Crystal & Symmetry & Case & Theory & Remark & Result & measured \\
\hline
ordered SnSe$_{0.5}$S$_{1.5}$ & - & ultrathin sheet & HSE06 & - & electron affinity 5.1 eV & - \\
NbW & Cmmm, No. 65 & (100) face, 8.0 Å film & LDA & - & workfunction 4.2 eV & - \\
HfPt2S6 & P-31m & sheet, 1 layer & r2SCAN+D3(BJ) & - & formation enthalpy -0.8 eV/atom & - \\
AlNi & R-3m, No. 166 & Li$_{\mathrm{Ni}}$, 1 in 16 & r2SCAN & - & ΔE$_{sub}$ 0.9 eV & - \\
MoSTe & Cm & sheet, 1 layer & HSE06@PBE & - & computed minimum direct band gap 1.751 eV & - \\
Ga2NP & R3m & (11-20) surface, 3.6 Å film & PBEsol & doubtful: it includes the strain energy of another functional's geometry & surface energy per unit area 0.5 J/m2 & - \\
ordered K$_{0.25}$Rb$_{0.75}$Bi$_{2}$ & P-4m2, No. 115 & - & PBE & - & formation enthalpy -0.3 eV/atom & - \\
Zn$_{2}$Th$_{3}$La & Fmm2, No. 42 & - & PET-MAD-S 1.6 (machine-learned potential) & - & formation enthalpy -0.2 eV/atom & - \\
1T-SnSe$_{2}$ & P-3m1, No. 164 & Ga$_{\mathrm{Sn}}$, 1 in 9 & r2SCAN+D3(BJ) & doubtful: it includes the strain energy of another functional's geometry & ΔE$_{sub}$ 0.9 eV & - \\
CuNiSb$_{2}$ & P-3m1, No. 164 & - & LDA & - & electronic density of states near the Fermi level (within about 0.4 eV) 0.393 states/eV per atom & - \\
Ru & Fm-3m, No. 225 & (111) face, 8.8 Å film & r2SCAN & - & workfunction 4.9 eV & Ru (P63/mmc): work function = 4.8 eV (polycrystal, preferred literature value) \\
LaAu2 & - & (110) film, about 8 Å thick, with In for the outermost Au & r2SCAN & - & electronic density of states near the Fermi level (within about 0.2 eV) 0.914 states/eV per atom & - \\